Calculated properties

Calculations on the surface step N2H4* + O* → NH2NH* + OH* on an Ru(0001) slab carrying 11.8 preadsorbed O atoms per nm² (slab area 1.02 × 10⁻¹⁴ cm² per cell) with harmonic transition-state theory on rev-vdW-DF2 (remark: this method missed its lab check on clean surfaces' barriers; the barrier may be too low, as DFT didn't follow the whole path) yield a common logarithm of the rate constant of the forward reaction in s⁻¹ per site, at 200 °C and unit coverages of 4.9, a common logarithm of the rate constant of the forward reaction in s⁻¹ per site, at 300 °C and unit coverages of 6.3, a common logarithm of the rate constant of the forward reaction in s⁻¹ per site, at 400 °C and unit coverages of 7.2 and a log10 of the backward rate constant in site⁻¹ s⁻¹ at 300 °C and unit coverages of 4.3.